{"formula": "Co3Cu4", "sg": "No. 166", "xc": "r2SCAN+rVV10", "density of states within about 0.4 eV of the Fermi energy [states/eV per atom]": 0.560, "spin polarization near the Fermi level [%]": -50.79, "maximum local spin moment [μB]": 1.946}
{"formula": "ZrV2Ga4", "sg": "I4/mmm", "xc": "r2SCAN+SOC", "density of states within about 0.4 eV of the Fermi energy [states/eV per atom]": 0.440}
{"formula": "WRu3Ge4", "sg": "No. 146", "xc": "r2SCAN", "density of states within about 0.4 eV of the Fermi energy [states/eV per atom]": 0.582}
{"formula": "Ru2IrSi3", "sg": "No. 123", "case": "neutral iridium vacancy (VIr), 24-atom cell", "xc": "LDA (VWN)", "density of states within about 0.4 eV of the Fermi energy [states/eV per atom]": 0.274}
{"formula": "Rh7Pt", "sg": "No. 225", "case": "palladium incorporated on the platinum sublattice (PdPt), 1 in 4", "xc": "WC", "density of states within about 0.4 eV of the Fermi energy [states/eV per atom]": 1.432}
{"formula": "TaNb4Si3", "sg": "C2/c", "xc": "PBEsol", "density of states within about 0.4 eV of the Fermi energy [states/eV per atom]": 0.549}
{"formula": "PdAu4Ag4", "sg": "I4/mmm", "xc": "r2SCAN+SOC", "density of states within about 0.4 eV of the Fermi energy [states/eV per atom]": 0.238}
{"formula": "Zr2TiGe2", "sg": "P4/mbm", "xc": "PBEsol", "density of states within about 0.4 eV of the Fermi energy [states/eV per atom]": 0.841}
{"formula": "SnSi5C3Ge3", "sg": "No. 25", "case": "neutral carbon vacancy (VC) (site 3 of 3), 48-atom cell", "xc": "GFN1-xTB (tight binding)", "density of states within about 0.4 eV of the Fermi energy [states/eV per atom]": 0.191}
{"formula": "ZrTi2N4", "sg": "No. 63", "case": "selenium incorporated on the nitrogen sublattice (SeN) (next to 2 Ti and 2 Zr), 1 in 24", "xc": "vdW-DF3-opt1", "density of states within about 0.4 eV of the Fermi energy [states/eV per atom]": 0.097}
{"formula": "AuCl2", "sg": "Cmce", "xc": "rVV10", "density of states within about 0.4 eV of the Fermi energy [states/eV per atom]": 0.530}
{"formula": "YHf2N3", "sg": "No. 71", "case": "neutral hafnium antisite on the yttrium site (HfY), 30-atom cell", "xc": "r2SCAN", "density of states within about 0.4 eV of the Fermi energy [states/eV per atom]": 0.265}
{"formula": "ScHfGa6", "sg": "No. 123", "xc": "HSE06", "density of states within about 0.4 eV of the Fermi energy [states/eV per atom]": 0.276}
{"formula": "TiTaWMo", "sg": "No. 216", "case": "neutral titanium antisite on the tungsten site (TiW), 32-atom cell", "xc": "HSE06", "density of states within about 0.4 eV of the Fermi energy [states/eV per atom]": 0.973}
{"formula": "Sr2Pt4AlGe3", "sg": "No. 115", "case": "silicon incorporated on the germanium sublattice (SiGe) (4-fold site), 1 in 12", "xc": "PBEsol", "density of states within about 0.4 eV of the Fermi energy [states/eV per atom]": 0.551}
{"formula": "MgScIr4Ga2", "sg": "No. 123", "case": "neutral magnesium vacancy (VMg), 32-atom cell", "xc": "LDA", "density of states within about 0.4 eV of the Fermi energy [states/eV per atom]": 0.345}
{"formula": "ZrTiCSe", "sg": "No. 187", "xc": "rSCAN", "density of states within about 0.4 eV of the Fermi energy [states/eV per atom]": 0.283}
{"formula": "MgAlB4", "sg": "No. 191", "case": "tin incorporated on the magnesium sublattice (SnMg), 1 in 4", "xc": "r2SCAN", "density of states within about 0.4 eV of the Fermi energy [states/eV per atom]": 0.101}
{"formula": "LaRuPd2Al4", "sg": "No. 166", "case": "neutral aluminum antisite on the ruthenium site (AlRu), 32-atom cell", "xc": "HSE12s", "density of states within about 0.4 eV of the Fermi energy [states/eV per atom]": 0.358}
{"formula": "Sc2HfRu3", "sg": "No. 164", "case": "neutral ruthenium antisite on the hafnium site (RuHf), 36-atom cell", "xc": "TM", "density of states within about 0.4 eV of the Fermi energy [states/eV per atom]": 0.667}
{"formula": "Ca5Cu2Cd", "sg": "No. 140", "case": "neutral copper vacancy (VCu), 32-atom cell", "xc": "LDA", "density of states within about 0.4 eV of the Fermi energy [states/eV per atom]": 0.772}
{"formula": "Fe5GaP", "sg": "No. 123", "xc": "LDA", "density of states within about 0.4 eV of the Fermi energy [states/eV per atom]": 0.974, "spin polarization near the Fermi level [%]": -61.96, "maximum local spin moment [μB]": 2.228}
{"formula": "Fe9Co2Pt", "sg": "No. 123", "case": "neutral cobalt vacancy (VCo), 24-atom cell", "xc": "optB88-vdW", "density of states within about 0.4 eV of the Fermi energy [states/eV per atom]": 0.767, "spin polarization near the Fermi level [%]": -29.85, "net spin magnetic moment per cell [μB]": 53.38, "maximum local spin moment [μB]": 2.768}
{"formula": "CaY2HfAs4", "sg": "No. 10", "xc": "HSEsol", "density of states within about 0.4 eV of the Fermi energy [states/eV per atom]": 0.101}
{"formula": "Y6NiSn2", "sg": "No. 189", "case": "lead incorporated on the tin sublattice (PbSn), 1 in 6", "xc": "r2SCAN+SOC", "density of states within about 0.4 eV of the Fermi energy [states/eV per atom]": 1.230}
{"formula": "α-Nb2C", "sg": "No. 62", "case": "scandium incorporated on the niobium sublattice (ScNb) (site 2 of 2), 1 in 16", "xc": "HSE06", "density of states within about 0.4 eV of the Fermi energy [states/eV per atom]": 0.352}
{"formula": "Sr2AuZn3", "sg": "No. 69", "xc": "vdW-DF2", "density of states within about 0.4 eV of the Fermi energy [states/eV per atom]": 0.622}
{"formula": "MgPd5Zn2", "sg": "No. 139", "xc": "PBEsol", "density of states within about 0.4 eV of the Fermi energy [states/eV per atom]": 0.296}
{"formula": "HfTaGaC", "sg": "P-3m1", "case": "In substituting for Ga, 1 in 8", "xc": "r2SCAN+SOC", "density of states within about 0.4 eV of the Fermi energy [states/eV per atom]": 0.300}
{"formula": "Sn2Si3Ge2C", "sg": "No. 6", "xc": "HSE06", "density of states within about 0.4 eV of the Fermi energy [states/eV per atom]": 0.061}
{"formula": "BaCaRh2Ge2", "sg": "No. 99", "case": "neutral germanium antisite on the rhodium site (GeRh), 24-atom cell", "xc": "r2SCAN+SOC", "density of states within about 0.4 eV of the Fermi energy [states/eV per atom]": 0.557}
{"formula": "CaCu6Sb4", "sg": "No. 143", "xc": "PBEsol", "density of states within about 0.4 eV of the Fermi energy [states/eV per atom]": 0.371}